Calculations on Li4SeO5 (C2/c, no. 15) with DFT-r2SCAN yield a shortest Se–O bond length of 1.71 Å and a shortest Li–O bond length of 1.93 Å.

Calculations on Hf4Ir3Pd (Pm, no. 6) with DFT-r2SCAN yield a shortest Hf–Ir bond length of 2.61 Å and a shortest Hf–Pd bond length of 2.70 Å.

With DFT-r2SCAN, we obtain for YMn2Ga2C (P4/mmm) a shortest Mn–C bond length of 2.02 Å, a shortest Ga–Ga bond length of 2.41 Å and a shortest Y–C bond length of 2.78 Å.

Calculations on Na3Sr2NbSe6 (C2/m) with r2SCAN+rVV10 yield a shortest Nb–Se bond length of 2.61 Å, a shortest Na–Se bond length of 2.91 Å and a shortest Sr–Se bond length of 3.03 Å.

With r2SCAN+rVV10, we obtain for Rb3Hg2Br5Cl2 (I4/mmm, no. 139) a shortest Hg–Cl bond length of 2.57 Å, a shortest Hg–Br bond length of 2.78 Å, a shortest Rb–Cl bond length of 3.19 Å and a shortest Rb–Br bond length of 3.55 Å.

Calculations on CuZnIrO4 (Imma, no. 74) with r2SCAN+U yield a shortest Cu–O bond length of 1.97 Å, a shortest Zn–O bond length of 1.98 Å and a shortest Ir–O bond length of 2.00 Å.

Calculations on Co4Ni3Pd (C2/m, no. 12) with DFT-r2SCAN yield a shortest Co–Co bond length of 2.40 Å, a shortest Co–Ni bond length of 2.47 Å, a shortest Ni–Ni bond length of 2.52 Å and a shortest Pd–Pd bond length of 2.52 Å.

Calculations on PdGa3 (Pnma, no. 62) with DFT-r2SCAN yield a shortest Pd–Ga bond length of 2.53 Å.

Calculations on Eu(H2PO4)2·H2O (P-1, no. 2) with r2SCAN+rVV10 yield a shortest H–O bond length of 0.98 Å, a shortest P–O bond length of 1.50 Å and a shortest Eu–O bond length of 2.46 Å.

With DFT-r2SCAN, we obtain for CaY2MgO (P4/mmm) a shortest Y–O bond length of 2.42 Å, a shortest Ca–O bond length of 2.47 Å and a shortest Ca–Mg bond length of 3.42 Å.

Calculations on Na3PrI6 (C2, no. 5) with r2SCAN+rVV10 yield a shortest Pr–I bond length of 3.14 Å and a shortest Na–I bond length of 3.16 Å.

With DFT-r2SCAN, we obtain for KTeO2F (P21/c) a shortest Te–O bond length of 1.82 Å, a shortest Te–F bond length of 2.10 Å, a shortest K–F bond length of 2.56 Å and a shortest K–O bond length of 2.62 Å.

Calculations on Rb2Cd2SbP (P-6m2, no. 187) with r2SCAN+rVV10 yield a shortest Cd–P bond length of 2.68 Å, a shortest Cd–Sb bond length of 2.68 Å and a shortest Rb–P bond length of 3.69 Å.

Calculations on Nb4AlSnC2 (P-6m2) with DFT-r2SCAN yield a shortest Nb–C bond length of 2.19 Å, a shortest Nb–Al bond length of 2.87 Å and a shortest Nb–Sn bond length of 2.98 Å.

With DFT-r2SCAN, we obtain for Sr4NiAu (C2/c, no. 15) a shortest Sr–Ni bond length of 3.01 Å and a shortest Sr–Au bond length of 3.17 Å.

Calculations on Cs3U2SCl10 (I4/mmm, no. 139) with r2SCAN+U yield a shortest U–S bond length of 2.55 Å, a shortest U–Cl bond length of 2.60 Å and a shortest Cs–Cl bond length of 3.73 Å.